First-principles data

According to DFT (LDA), a (010)-oriented M'-YTaO4 surface (16.3 Å film) has an E_vac − E_CBM of 3.8 eV.